We ran GGA-PBEsol on AlZn$_3$Sc$_2$ (Cm, No. 8) and found that its isotropic aggregate V$_P$ is 5.481 km/s, its S-wave velocity of the polycrystalline material is 3.137 km/s and its Debye temperature Θ$_D$ from the average sound velocity is 403.0 K.